Computed values

amorphous ternary oxide containing gallium and zinc in a mole ratio of 2 to 1, Ga atom (bonded to 4 O; 3.78 Å from the defect) at interstitial H (charge -1; as a hydroxyl; nearest metals Ga at 2.3 Å, Zn at 2.4 Å, Ga at 2.5 Å, Ga at 2.5 Å and Zn at 2.7 Å) by r²SCAN (remark: not checked against measurements; a learned potential made the glass; metals trap two of the electrons; includes a lasting rearrangement of the glass; without the cell's charged background, about 0.2 eV higher per unit of positive charge; with the core hole its sign may differ) → Ga 1s BE shift (initial state only) vs. mean Ga BE of the defect-free film 0.10 eV, initial-state Ga 1s core-level shift (CLS) from the same atom's binding energy in the pristine structure -0.03 eV